{"formula": "Y₂IrNi₃", "sg": "R3̄m, rhombohedral", "case": "Au_Ir, site fraction 1/4", "xc": "r2SCAN", "substitution energy E_sub [eV]": 0.37}
{"formula": "MgCu₈In₃", "sg": "P3m1, trigonal", "case": "Pb_In (next to 12 Cu, 3 In and 1 Mg), site fraction 1/9", "xc": "PET-MAD-S 1.6 (machine-learned potential)", "substitution energy E_sub [eV]": 0.71}
{"formula": "ordered Sr₀.₅Ca₀.₅SnTe₂", "sg": "P2/m, monoclinic", "case": "Ga_Sn (site 1 of 2), site fraction 1/8", "xc": "PET-OMat-S (machine-learned potential)", "substitution energy E_sub [eV]": 0.30}
{"formula": "Cd₃SnSe₄", "sg": "I4̄2m, tetragonal", "case": "Ga_Sn, site fraction 1/4", "xc": "r2SCAN+D3(BJ)", "substitution energy E_sub [eV]": -0.27}
{"formula": "ordered W₀.₂Mo₀.₈Ge₂", "sg": "Fmmm, orthorhombic", "case": "As_Ge (next to 5 Ge, 2 Mo and 3 W), site fraction 1/30", "xc": "PBEsol", "substitution energy E_sub [eV]": 0.17}
{"formula": "MnCoPd₃Ni₃", "sg": "P4mm, tetragonal", "case": "vanadium dopant on a Mn site, site fraction 1/4", "xc": "PBEsol", "substitution energy E_sub [eV]": -0.54}
{"formula": "ordered InP₀.₅As₀.₂₅Sb₀.₂₅", "sg": "Pmm2, orthorhombic", "case": "Bi_P (site 3 of 3), site fraction 1/8", "xc": "r2SCAN", "substitution energy E_sub [eV]": 0.68}
{"formula": "MgAg₂Ga₅", "sg": "Pbam, orthorhombic", "case": "Zn_Ga (site 2 of 3), site fraction 1/20", "xc": "GAM", "remark": "doubtful: it includes the strain energy of another functional's geometry", "substitution energy E_sub [eV]": 0.48}
{"formula": "ZrCo₂Al", "sg": "Fm3̄m, cubic", "case": "Ge_Al, site fraction 1/8", "xc": "r2SCAN", "substitution energy E_sub [eV]": 0.19}
{"formula": "VPd3", "sg": "Pm-3m", "case": "Ag substituting for V, 1 in 8", "xc": "r2SCAN+D3(BJ)-ATM", "remark": "doubtful: it includes the strain energy of another functional's geometry", "substitution energy E_sub [eV]": 0.49}
{"formula": "CsNa₂As", "sg": "Pmmn, orthorhombic", "case": "Cd_Na, site fraction 1/16", "xc": "r2SCAN+D3(BJ)-ATM", "substitution energy E_sub [eV]": 0.73}
{"formula": "ordered Cd₀.₆Hg₀.₄Se", "sg": "Cm, monoclinic", "case": "Ag_Cd (site 2 of 2), site fraction 1/9", "xc": "PBEsol", "substitution energy E_sub [eV]": 1.50}
{"formula": "In7GaAs4Sb4", "sg": "Pm", "case": "Ge substituting for As (site 1 of 4), 1 in 8", "xc": "PET-OMat-S+D3(BJ) (machine-learned potential)", "substitution energy E_sub [eV]": 0.64}
{"formula": "IrCo₅", "sg": "P6̄2m, hexagonal", "case": "Fe_Co (next to 9 Co and 3 Ir), site fraction 1/30", "xc": "r2SCAN+rVV10", "remark": "doubtful: it includes the strain energy of another functional's geometry", "substitution energy E_sub [eV]": 0.08}
{"formula": "ScZr₃Ru₄", "sg": "R3̄m, rhombohedral", "case": "Nb_Sc, site fraction 1/4", "xc": "PET-OMAD-S (machine-learned potential)", "substitution energy E_sub [eV]": 0.76}
{"formula": "TaWMo₂Se₈", "sg": "Imm2, orthorhombic", "case": "In_Mo, site fraction 1/4", "xc": "rVV10", "substitution energy E_sub [eV]": 3.90}